Calculated properties

We ran Meep, on r2SCAN+U with the gap of HSE06 on ilmenite-type CuVO3 (R-3, rhombohedral) and found that its wire grid polarizer contrast ratio at 248 nm is 38.1 dB and its wire-grid polarizer transmittance at 248 nm is 44 %. We ran an index that was given by hand on rutile (titanium dioxide) (gap: HSE06, wavelength: 248, period: 100, width: 30, height: 150) (remark: with an index that was given by hand) and found that its wire grid polarizer contrast ratio at 248 nm is 51.4 dB, its wire-grid polarizer transmittance at 248 nm is 41 %, its n (film, λ = 248 nm) is 2.79 and its thin-film extinction coefficient (k) at λ = 248 nm is 1.69. We ran Meep, on r2SCAN with the gap of HSE06 on BaTiTa3Nb4O14 (Pmc21, orthorhombic) (gap: HSE06, wavelength: 248, period: 100, width: 30, height: 150) and found that its wire grid polarizer contrast ratio at 248 nm is 17.6 dB and its wire-grid polarizer transmittance at 248 nm is 56 %. When Hf2Al4C5 (R-3m, rhombohedral) is calculated with Meep, on r2SCAN, the wire grid polarizer contrast ratio at 248 nm is 41.0 dB and the wire-grid polarizer transmittance at 248 nm is 38 %. When RbBaInMoO6 (F-43m, cubic) (gap: HSE06, wavelength: 248, period: 100, width: 30, height: 150) is calculated with Meep, on r2SCAN with the gap of HSE06, the wire grid polarizer contrast ratio at 248 nm is 37.0 dB and the wire-grid polarizer transmittance at 248 nm is 42 %. When SrBi4Ta2O11Te (Pmc21, orthorhombic) (gap: HSE06, wavelength: 248, period: 100, width: 30, height: 240) is calculated with Meep, on r2SCAN with the gap of HSE06 (remark: a lower bound), the wire grid polarizer contrast ratio at 248 nm is 63.8 dB. When Zr3TiTa16N24 (C2/m, monoclinic) is calculated with Meep, on r2SCAN, the wire grid polarizer contrast ratio at 248 nm is 30.9 dB and the wire-grid polarizer transmittance at 248 nm is 46 %. We ran Meep, on r2SCAN on Ba2SrOs3Ir3B6 (Cmme, orthorhombic) and found that its wire grid polarizer contrast ratio at 248 nm is 42.6 dB and its wire-grid polarizer transmittance at 248 nm is 43 %. When Ta2Nb2C3S2 (P-3m1, trigonal) is calculated with Meep, on r2SCAN+D4, the wire grid polarizer contrast ratio at 248 nm is 43.3 dB and the wire-grid polarizer transmittance at 248 nm is 41 %. When RhVO4 (rhodium vanadate) (P43, tetragonal) (gap: G0W0, wavelength: 248, period: 100, width: 30, height: 150) is calculated with Meep, on r2SCAN with the gap of G0W0 from r2SCAN, the wire grid polarizer contrast ratio at 248 nm is 32.8 dB and the wire-grid polarizer transmittance at 248 nm is 44 %. We ran Meep, on r2SCAN with the gap of HSE06 on Cu4Si2SeS5 (P1) and found that its wire grid polarizer contrast ratio at 248 nm is 59.5 dB and its wire-grid polarizer transmittance at 248 nm is 41 %. When Cs2Zn3Te4 (Ibam) is calculated with Meep, on r2SCAN with the gap of HSE06, the wire grid polarizer contrast ratio at 248 nm is 44.2 dB and the wire-grid polarizer transmittance at 248 nm is 42 %. We ran Meep, on r2SCAN with the gap of VASP's r2SCAN on BaBi3O4SeI (P4/nmm, tetragonal) (gap: own, wavelength: 248, period: 100, width: 30, height: 150) and found that its wire grid polarizer contrast ratio at 248 nm is 38.1 dB and its wire-grid polarizer transmittance at 248 nm is 43 %. When Mg3TiVN5 (P21) is calculated with Meep, on r2SCAN with the gap of HSE06, the wire grid polarizer contrast ratio at 248 nm is 37.4 dB and the wire-grid polarizer transmittance at 248 nm is 39 %. We ran an index that was given by hand on SrPbTi2O6 (Fm-3m) (gap: HSE06, wavelength: 248, period: 100, width: 30, height: 150) (remark: with an index that was given by hand) and found that its wire grid polarizer contrast ratio at 248 nm is 44.3 dB, its wire-grid polarizer transmittance at 248 nm is 42 %, its n (film, λ = 248 nm) is 2.63 and its thin-film extinction coefficient (k) at λ = 248 nm is 1.71. We ran Meep, on r2SCAN+rVV10 with the gap of HSE06 on KGaTe2 (I4/mcm, tetragonal) and found that its wire grid polarizer contrast ratio at 248 nm is 38.9 dB and its wire-grid polarizer transmittance at 248 nm is 41 %. We ran Meep, on r2SCAN with the gap of HSE06 on Li5AgIn4Al2Te12 (C2, monoclinic) and found that its wire grid polarizer contrast ratio at 248 nm is 57.8 dB and its wire-grid polarizer transmittance at 248 nm is 41 %. When Ca3PbTe4 (Pm-3m) is calculated with Meep, on r2SCAN+rVV10 with the gap of HSE06, the wire grid polarizer contrast ratio at 248 nm is 36.5 dB and the wire-grid polarizer transmittance at 248 nm is 43 %. We ran an index that was given by hand on Ti3V2O11 (C2/c, monoclinic) (gap: HSE06, wavelength: 248, period: 100, width: 30, height: 150) (remark: a lower bound, with an index that was given by hand) and found that its wire grid polarizer contrast ratio at 248 nm is 66.1 dB. We ran Meep, on r2SCAN on Sc6HfTa2C6N3 (P-3m1, trigonal) and found that its wire grid polarizer contrast ratio at 248 nm is 42.6 dB and its wire-grid polarizer transmittance at 248 nm is 43 %. We ran Meep, on r2SCAN on palladinite (palladium oxide) and found that its wire grid polarizer contrast ratio at 248 nm is 16.6 dB and its wire-grid polarizer transmittance at 248 nm is 56 %. We ran Meep, on r2SCAN on Re3Ru2OsB9 (P3m1, trigonal) and found that its wire grid polarizer contrast ratio at 248 nm is 40.7 dB and its wire-grid polarizer transmittance at 248 nm is 40 %. We ran Meep, on r2SCAN+rVV10 with the gap of HSE06 on Sr3PbTe4 (Pm-3m, cubic) and found that its wire grid polarizer contrast ratio at 248 nm is 36.0 dB and its wire-grid polarizer transmittance at 248 nm is 44 %. When MgHg2Te3 (Imm2, orthorhombic) is calculated with Meep, on r2SCAN with the gap of HSE06, the wire grid polarizer contrast ratio at 248 nm is 23.4 dB and the wire-grid polarizer transmittance at 248 nm is 50 %. We ran Meep, on r2SCAN+U with the gap of HSE06 on TiNbO3N (Amm2) and found that its wire grid polarizer contrast ratio at 248 nm is 44.2 dB and its wire-grid polarizer transmittance at 248 nm is 40 %. We ran Meep, on r2SCAN with the gap of HSE06 on Cd2Nb2O7 (cadmium pyroniobate) (Fd-3m, cubic) and found that its wire grid polarizer contrast ratio at 248 nm is 37.6 dB and its wire-grid polarizer transmittance at 248 nm is 23 %. When AgCdAlTeSe2 (C2221, orthorhombic) is calculated with Meep, on r2SCAN with the gap of HSE06, the wire grid polarizer contrast ratio at 248 nm is 46.2 dB and the wire-grid polarizer transmittance at 248 nm is 40 %. When SrCa2PbTe4 (P4/mmm, tetragonal) is calculated with Meep, on r2SCAN+rVV10 with the gap of HSE06, the wire grid polarizer contrast ratio at 248 nm is 36.9 dB and the wire-grid polarizer transmittance at 248 nm is 43 %. When Li2CdSiTe4 (I-4, tetragonal) is calculated with Meep, on r2SCAN with the gap of HSE06, the wire grid polarizer contrast ratio at 248 nm is 41.0 dB and the wire-grid polarizer transmittance at 248 nm is 43 %. We ran Meep, on r2SCAN with the gap of HSE06 on In2MoO6 (P321, trigonal) and found that its wire grid polarizer contrast ratio at 248 nm is 28.5 dB and its wire-grid polarizer transmittance at 248 nm is 44 %. We ran Meep, on r2SCAN with the gap of HSE06 on InTi2O5 (C2/m, monoclinic) (gap: HSE06, wavelength: 248, period: 100, width: 30, height: 150) and found that its wire grid polarizer contrast ratio at 248 nm is 34.4 dB and its wire-grid polarizer transmittance at 248 nm is 44 %. When Ta2C (tantalum hemicarbide) (R-3m, rhombohedral) is calculated with Meep, on r2SCAN+D4, the wire grid polarizer contrast ratio at 248 nm is 38.7 dB and the wire-grid polarizer transmittance at 248 nm is 42 %.